Q: What does PBE give for NbRuB in P-62m (+3% uniaxial strain along [11-20]) (remark: doubtful)?
A: The energy relative to the unstrained structure is 10.41 meV atom⁻¹.

Q: What does PET-OMAD-S (machine-learned potential) give for Ti2HfMoC4 in C2/m, monoclinic (uniaxial strain ε = +1.2% along [010])?
A: The energy relative to the unstrained structure is 1.644 meV atom⁻¹ and the uniaxial stress σ (positive in tension) is 4.259 GPa.